At the r2SCAN level, ordered Ta0.25Nb1.75N [P3m1] shows a density of states within about 0.4 eV of the Fermi level of 0.422 states/eV per atom.